Within PBE0-D3(BJ)//ωB97X-D3(BJ), dissociative ionization of gaseous C<sub>2</sub>F<sub>5</sub>Br to CF<sub>2</sub>Br⁺ + CF<sub>3</sub> + 2e⁻ by electron impact (parent molecule: bromopentafluoroethane) is found to have a thermodynamic energy threshold E<sub>thr</sub> at 0 K of 12.08 eV.

Within B2GP-PLYP-D3(BJ)//ωB97X-D3(BJ), the gas-phase ion-pair formation e⁻ + Ti(vinyl)4 → Ti(vinyl)3⁺ + C2H3⁻ + e⁻ (remark: not checked against measurements) is found to have a thermodynamic energy threshold E<sub>thr</sub> at 0 K of 8.19 eV.

Within PBE0-D3(BJ)//ωB97X-D3(BJ), the gas-phase dissociative ionization e⁻ + MoMe6 → MoMe5 + CH3⁺ + 2 e⁻ (remark: not checked against measurements) is found to have a thermodynamic energy threshold E<sub>thr</sub> at 0 K of 10.83 eV.

the dipolar dissociation (DD) channel e⁻ + RuO(OH)<sub>2</sub> → [OH]⁻ + [RuO(OH)]⁺ + e⁻ (gas phase) was studied in PBE0-D3(BJ)//ωB97X-D3(BJ) (remark: not checked against measurements; a ground state's spin is unsure), where its thermodynamic energy threshold E<sub>thr</sub> at 0 K equals 10.33 eV.